Simulation summary

r²SCAN run on Mo₂Ni₃P in R3̄m, no. 166 finished: shear modulus = 140 GPa, Young's modulus = 358 GPa
r²SCAN run on Na4Sr4ZrTiO10 in P4 finished: shear modulus = 45 GPa, Young's modulus = 111 GPa
r²SCAN run on MnTiN₂ in P4/mmm, no. 123 finished: shear modulus = 162 GPa, Young's modulus = 397 GPa
r²SCAN run on KLaO₂ in P6₃/mmc, no. 194 finished: shear modulus = 34 GPa, Young's modulus = 87 GPa
r²SCAN+rVV10 run on Be₂SiC₂ in P4₂/nmc, no. 137 finished: shear modulus = 206 GPa, Young's modulus = 461 GPa
r²SCAN run on Nb₆Ga₃N₂ in P6₃/mcm, no. 193 finished: shear modulus = 66 GPa, Young's modulus = 177 GPa
r²SCAN run on CdIn₂GeN₄ in Pmn2₁, no. 31 finished: shear modulus = 64 GPa, Young's modulus = 169 GPa
r²SCAN run on MgS in F4̄3m, no. 216 finished: shear modulus = 21.2 GPa, Young's modulus = 56.9 GPa
r²SCAN run on Ni9AlGe2 in P4/mmm finished: shear modulus = 103 GPa, Young's modulus = 265 GPa
r²SCAN run on TaAl in R3̄m, no. 166 finished: shear modulus = 101 GPa, Young's modulus = 255 GPa
r²SCAN run on Sc₄VMo₇B₈C₄ in Amm2, no. 38 finished: shear modulus = 181 GPa, Young's modulus = 442 GPa
r²SCAN run on CrB-type YSi in Cmcm, no. 63 finished: shear modulus = 70 GPa, Young's modulus = 168 GPa
r²SCAN run on Nb₃BeC in Cmcm, no. 63 finished: shear modulus = 127 GPa, Young's modulus = 316 GPa
r²SCAN run on NaSi₂N₃ in P6₁, no. 169 finished: shear modulus = 122 GPa, Young's modulus = 300 GPa
r²SCAN+rVV10 run on MgAl2Te4 in Fd-3m finished: shear modulus = 22 GPa, Young's modulus = 57 GPa
r²SCAN run on Ta2V3Ge in P63/mmc finished: shear modulus = 70 GPa, Young's modulus = 189 GPa